Compound  Symmetry  System  Theory  Remark  Result
LaTiPt2Ge2  P-3m1  -  r²SCAN  -  atomic volume 19.2 A^3/atom
Ag$_2$ZnSiS$_2$Se$_2$  No. 42  -  r²SCAN  -  atomic volume 22.4 A^3/atom
Ag$_2$ZnPbS$_4$  No. 82  -  SevenNet-0 (machine-learned potential)  -  elastic stiffness c44 9.17 GPa; Poisson's ratio (Hill) 0.443; longitudinal wave speed c$_L$ in a polycrystal 3.479 km s⁻¹; transverse sound velocity v$_t$ of the polycrystalline aggregate 1.116 km s⁻¹; elastic-constant Debye temperature T$_D$ 130.5 K
ordered SiSbTe0.5Se2.5  P1  -  r2SCAN+D3(BJ)  without LO-TO splitting  highest Γ-point phonon frequency 536 1/cm
In$_5$GaAsPSb$_4$  No. 8  ε = +1% along [100], all other strain components zero  GGA-PBEsol  without LO-TO splitting  highest Γ-point phonon frequency 288 1/cm
Sr$_3$Al$_2$As$_4$  No. 15  under 0.5 GPa pressure  HSE  -  computed band gap 1.78 eV
scheelite-type ZrGeO$_4$  -  (001) biaxial strain, ε$_∥$ = +4.5%, ε$_⊥$ = 0  r²SCAN  -  mean NN distance 1.884 angstrom; minimum distance from Ge to its nearest neighbors 1.813 angstrom; distance from Ge to its farthest first-shell neighbor 1.813 angstrom
ordered Rb$_{0.5}$K$_{0.5}$AuSe$_{0.5}$S$_{0.5}$  No. 38  -1% isotropic strain within the (001) plane  r2SCAN+SOC  -  atomic volume 30.0 A^3/atom
CsScBiH  No. 156  -  r2SCAN+D3(BJ)-ATM  -  static dielectric constant ε$_0$ 9.3
Ba$_2$CdB$_2$O$_6$  No. 12  +3% axial strain in the [010] direction  RS-DDH  -  computed direct band gap 6.216 eV
KGdTe2  R-3m  +1.6% uniaxial strain along [0001]  r²SCAN  without LO-TO splitting  highest Γ-point phonon frequency 148 1/cm
TiMo$_3$Se$_2$Te$_6$  No. 156  -  mBEEF  -  computed band gap 0.00 eV